First-principles data

amorphous In-Ga-Zn oxide (In:Ga:Zn = 10:1:1), O atom (bonded to 2 In and 1 Ga at 1.83 to 2.20 Å), defect-free, quenched sample 5 by LAK on r2SCAN geometries (remark: such values missed their lab check; a learned potential made the glass) → ¹⁷O quadrupole coupling constant (C_Q) 3.97 MHz
amorphous Ga-Zn-O with Ga:Zn = 1:2, O atom (bonded to 1 Ga and 3 Zn; 3.34 Å from the defect) at interstitial H (charge -1; as a hydroxyl; nearest metals Zn at 2.2 Å, Zn at 2.4 Å, Zn at 2.4 Å, Zn at 2.5 Å and Zn at 2.6 Å) by LAK on r2SCAN geometries (remark: such values missed their lab check; a learned potential made the glass; metals trap two of the electrons, and in HSE06 such forms are almost never as stable as charge +1; includes a lasting rearrangement of the glass) → ¹⁷O quadrupole coupling constant (C_Q) -2.38 MHz
amorphous In-Zn-O with In:Zn = 1:5, O atom (bonded to 2 In and 2 Zn; 3.73 Å from the defect) at interstitial H (charge -1; as a hydroxyl; nearest metals Zn at 2.4 Å, Zn at 2.4 Å, Zn at 2.5 Å, Zn at 2.6 Å and Zn at 2.6 Å) by LAK on r2SCAN geometries (remark: such values missed their lab check; a learned potential made the glass; it may ionize in a larger cell; metals trap two of the electrons, and in HSE06 such forms are almost never as stable as charge +1; includes a lasting rearrangement of the glass) → ¹⁷O quadrupole coupling constant (C_Q) 2.65 MHz
amorphous In-Ga oxide (In:Ga = 1:2), O atom (bonded to 1 In and 2 Ga at 1.80 to 2.14 Å), defect-free, quenched sample 8 by LAK on r2SCAN geometries (remark: such values missed their lab check; a learned potential made the glass) → ¹⁷O quadrupole coupling constant (C_Q) 4.43 MHz
amorphous 1:2:1 indium-gallium-zinc oxide, O atom (bonded to 2 In and 1 Ga; to 1 In, 1 Ga and 1 Zn without the defect; 2.54 Å from the defect) at interstitial H (charge -1; as H on metal; nearest metals Ga at 1.6 Å, In at 2.1 Å, Zn at 2.9 Å, Zn at 3.4 Å and Zn at 3.4 Å) by HSE06 on r2SCAN geometries (remark: such values missed their lab check; a learned potential made the glass; usually not the lowest form at this charge; includes a lasting rearrangement of the glass) → ¹⁷O quadrupole coupling constant (C_Q) 5.60 MHz
amorphous 2:3:1 indium-gallium-zinc oxide, O atom (bonded to 1 In and 2 Ga; 2.79 Å from the defect) at an O vacancy (charge 0; the missing O was bonded to 2 In and 2 Ga; nearest metals Ga at 1.7 Å, In at 1.9 Å, Ga at 2.6 Å, In at 2.7 Å and Ga at 3.6 Å) by LAK on r2SCAN geometries (remark: such values missed their lab check; a learned potential made the glass) → ¹⁷O quadrupole coupling constant (C_Q) 3.81 MHz
amorphous 1:3:6 indium-gallium-zinc oxide, O atom (bonded to 1 Ga and 3 Zn; 3.86 Å from the defect) at interstitial H (charge -1; as H on metal; nearest metals Zn at 1.6 Å, Zn at 1.8 Å, Ga at 2.5 Å, Zn at 3.1 Å and Zn at 3.3 Å) by DFT (r2SCAN) (remark: such values missed their lab check; a learned potential made the glass; usually not the lowest form at this charge) → ¹⁷O quadrupole coupling constant (C_Q) -1.83 MHz, asymmetry parameter of the nuclear quadrupole interaction 0.80
amorphous Ga-Zn-O with Ga:Zn = 1:1, O atom (bonded to 2 Ga and 1 Zn; to 2 Ga and 2 Zn without the defect; 3.69 Å from the defect) at an O vacancy (charge +2; the missing O was bonded to 2 Ga and 1 Zn; nearest metals Zn at 2.1 Å, Ga at 2.1 Å, Ga at 2.5 Å, Ga at 3.1 Å and Ga at 3.7 Å) by HSE06 on r2SCAN geometries (remark: such values missed their lab check; a learned potential made the glass; includes a lasting rearrangement of the glass; the sign means little, as η is near 1) → ¹⁷O quadrupole coupling constant (C_Q) 5.24 MHz
amorphous 3:2:1 indium-gallium-zinc oxide, O atom (bonded to 2 In and 1 Ga at 1.83 to 2.13 Å), no defects, quench #7 by LAK on r2SCAN geometries (remark: such values missed their lab check; a learned potential made the glass) → ¹⁷O quadrupole coupling constant (C_Q) 4.84 MHz
amorphous 2:1:3 indium-gallium-zinc oxide, O atom (bonded to 1 In and 2 Zn; 3.04 Å from the defect) at an O vacancy (charge +2; the missing O was bonded to 2 In and 2 Zn; nearest metals Zn at 2.1 Å, In at 2.3 Å, In at 2.3 Å, Zn at 2.4 Å and Zn at 3.5 Å) by DFT (r2SCAN) (remark: such values missed their lab check; a learned potential made the glass) → ¹⁷O quadrupole coupling constant (C_Q) 5.09 MHz, asymmetry parameter of the nuclear quadrupole interaction 0.89
amorphous In-Zn-O with In:Zn = 1:1, O atom (bonded to 3 In at 2.09 to 2.17 Å), no defects, quench #5 by LAK on r2SCAN geometries (remark: such values missed their lab check; a learned potential made the glass) → ¹⁷O quadrupole coupling constant (C_Q) -3.50 MHz
amorphous In-Zn oxide (In:Zn = 1:2), O atom (bonded to 4 Zn; 3.76 Å from the defect) at an O vacancy holding two H (charge 0; as two H on metals; the missing O was bonded to 1 In and 3 Zn; nearest metals Zn at 1.8 Å, In at 1.8 Å, Zn at 2.2 Å, Zn at 2.7 Å and In at 3.2 Å) by DFT (r2SCAN) (remark: such values missed their lab check; a learned potential made the glass) → ¹⁷O quadrupole coupling constant (C_Q) 1.67 MHz, asymmetry parameter of the nuclear quadrupole interaction 0.73
amorphous In-Zn oxide (In:Zn = 1:3), O atom (bonded to 1 In and 3 Zn; 3.12 Å from the defect) at an O vacancy with one H 3.2 Å away (charge -1; as H on metal; the missing O was bonded to 4 Zn; the metals nearest to the vacant site are Zn at 1.5 Å, Zn at 1.6 Å, Zn at 2.0 Å, Zn at 2.7 Å and Zn at 3.2 Å) by DFT (r2SCAN) (remark: such values missed their lab check; a learned potential made the glass; it may ionize in a larger cell; metals trap two of the electrons, and in HSE06 such forms are almost never as stable as charge +1) → ¹⁷O quadrupole coupling constant (C_Q) -3.37 MHz, asymmetry parameter of the nuclear quadrupole interaction 0.30
amorphous 1:1:2 indium-gallium-zinc oxide, O atom (bonded to 2 In and 1 Ga at 1.83 to 2.29 Å), no defects, quench #8 by r2SCAN with semicore states (remark: such values missed their lab check; a learned potential made the glass) → ¹⁷O quadrupole coupling constant (C_Q) 4.78 MHz
amorphous Ga-Zn-O with Ga:Zn = 2:1, O atom (bonded to 2 Ga and 1 Zn at 1.83 to 1.98 Å) (the higher in coupling of 2 such), no defects, quench #8 by LAK on r2SCAN geometries (remark: such values missed their lab check; a learned potential made the glass) → ¹⁷O quadrupole coupling constant (C_Q) 5.13 MHz
am-Ga₂O₃, O atom (bonded to 3 Ga at 1.80 to 1.99 Å), no defects, quench #5 by r2SCAN with semicore states (remark: such values missed their lab check; a learned potential made the glass) → ¹⁷O quadrupole coupling constant (C_Q) 3.33 MHz